Simulation summary

1. hydroxylated m-ZrO₂(1̄11) slab with 4.5 bridge-bonded OH per nm² of surface, surface Zr atom (bonded to 6 O, and to O of the adsorbate; 1.5 Å below the adsorbate-free surface's top heavy atom) beside the adsorbed product of the step O-Zr(NEtMe)3* + H2O → O-Zr(NEtMe)2(OH)* + HNEtMe (earlier: Zr(NEtMe)4 binds at O-H and loses NEtMe as HNEtMe), coverage 0.75 × 10¹⁴ cm⁻²: HSE06 ΔSCF on r²SCAN+rVV10 geometries (remark: its lab check passed, but had no case like this; its calibration, in a metal, may not carry over; the product may have lower forms; less sure for a transition metal in a compound) Zr 3d5/2 XPS peak position on a binding-energy scale zeroed at the adsorbate-free surface's vacuum level and calibrated with one measured line 186.14 eV